Computed values

| compound | system | functional | remark | result |
|---|---|---|---|---|
| free pair of neutral phosphorus and sulfur atoms | lowest state found, E$_{int}$/V$_{nn}$, with V$_{nn}$ the nuclear repulsion energy | scalar-relativistic r²SCAN | not checked against measurements | screening function (0.9 Å apart) 0.0262; screening function (1 Å apart) 0.0193; screening function (1.1 Å apart) 0.0134; screening function (1.2 Å apart) 0.00856; screening function (1.3 Å apart) 0.00486; screening function (1.4 Å apart) 0.00217 |
| free pair of neutral indium and tellurium atoms | lowest state found, E$_{int}$/V$_{nn}$, with V$_{nn}$ the nuclear repulsion energy | scalar-relativistic r²SCAN | not checked against measurements | screening function (1.4 Å apart) 0.00193; screening function (1.5 Å apart) 0.00135; screening function (1.6 Å apart) 0.000922; screening function (1.8 Å apart) 0.000377; screening function (2 Å apart) 7.53e-05; screening function (2.2 Å apart) -8.57e-05 |
| free pair of neutral beryllium and mercury atoms | lowest state found, E$_{int}$/V$_{nn}$, with V$_{nn}$ the nuclear repulsion energy | scalar-relativistic r²SCAN | not checked against measurements | screening function (0.15 Å apart) 0.301; screening function (0.2 Å apart) 0.222; screening function (0.25 Å apart) 0.172; screening function (0.3 Å apart) 0.136; screening function (0.35 Å apart) 0.108; screening function (0.4 Å apart) 0.0870 |
| free pair of neutral aluminum and palladium atoms | lowest state found, E$_{int}$/V$_{nn}$, with V$_{nn}$ the nuclear repulsion energy | scalar-relativistic r²SCAN | not checked against measurements | screening function (0.5 Å apart) 0.0658; screening function (0.6 Å apart) 0.0449; screening function (0.7 Å apart) 0.0317; screening function (0.8 Å apart) 0.0227; screening function (0.9 Å apart) 0.0162; screening function (1 Å apart) 0.0112 |
| free pair of neutral rubidium and cadmium atoms | lowest state found, E$_{int}$/V$_{nn}$, with V$_{nn}$ the nuclear repulsion energy | scalar-relativistic r²SCAN | not checked against measurements | screening function (0.3 Å apart) 0.124; screening function (0.35 Å apart) 0.0986; screening function (0.4 Å apart) 0.0797; screening function (0.45 Å apart) 0.0631; screening function (0.5 Å apart) 0.0508; screening function (0.6 Å apart) 0.0347 |
| an isolated pair of neutral Cl and Tc atoms | lowest electronic state found, the interaction energy over the bare nuclei's repulsion | scalar-relativistic r²SCAN | not checked against measurements | screening function (0.25 Å apart) 0.188; screening function (0.3 Å apart) 0.149; screening function (0.35 Å apart) 0.121; screening function (0.4 Å apart) 0.0967; screening function (0.45 Å apart) 0.0776; screening function (0.5 Å apart) 0.0633 |
| free pair of neutral krypton and tantalum atoms | lowest state found, E$_{int}$/V$_{nn}$, with V$_{nn}$ the nuclear repulsion energy | scalar-relativistic r²SCAN | not checked against measurements; lacks spin-orbit coupling, which matters here | screening function (3 Å apart) 8.61e-06; screening function (3.25 Å apart) 4.2e-06; screening function (3.5 Å apart) 1.72e-06 |
| free pair of neutral osmium and bismuth atoms | lowest state found, E$_{int}$/V$_{nn}$, with V$_{nn}$ the nuclear repulsion energy | scalar-relativistic r²SCAN | not checked against measurements; lacks spin-orbit coupling, which matters here | screening function (1.2 Å apart) 0.00208; screening function (1.3 Å apart) 0.00147; screening function (1.4 Å apart) 0.00103; screening function (1.5 Å apart) 0.000714; screening function (1.6 Å apart) 0.000487; screening function (1.8 Å apart) 0.000181 |
| an isolated pair of neutral Mo and Au atoms | lowest electronic state found, the interaction energy over the bare nuclei's repulsion | scalar-relativistic r²SCAN | not checked against measurements | screening function (0.8 Å apart) 0.0118; screening function (0.9 Å apart) 0.00795; screening function (1 Å apart) 0.00541; screening function (1.1 Å apart) 0.00371; screening function (1.2 Å apart) 0.00257; screening function (1.3 Å apart) 0.00178 |
| free pair of neutral silicon and gold atoms | lowest state found, E$_{int}$/V$_{nn}$, with V$_{nn}$ the nuclear repulsion energy | scalar-relativistic r²SCAN | not checked against measurements | screening function (0.25 Å apart) 0.162; screening function (0.3 Å apart) 0.124; screening function (0.35 Å apart) 0.0975; screening function (0.4 Å apart) 0.0777; screening function (0.45 Å apart) 0.0621; screening function (0.5 Å apart) 0.0500 |
| free pair of neutral sodium and zirconium atoms | lowest state found, E$_{int}$/V$_{nn}$, with V$_{nn}$ the nuclear repulsion energy | scalar-relativistic r²SCAN | not checked against measurements; r2SCAN's free Zr atom has a configuration that isn't the lowest in CCSD(T) | screening function (2.4 Å apart) 6.18e-05; screening function (2.6 Å apart) -0.000100; screening function (2.8 Å apart) -0.000212 |
| free pair of neutral nitrogen and argon atoms | lowest state found, E$_{int}$/V$_{nn}$, with V$_{nn}$ the nuclear repulsion energy | scalar-relativistic r²SCAN | not checked against measurements | screening function (1.4 Å apart) 0.00392; screening function (1.5 Å apart) 0.00332; screening function (1.6 Å apart) 0.00299; screening function (1.8 Å apart) 0.00283; screening function (2 Å apart) 0.00168; screening function (2.2 Å apart) 0.000937 |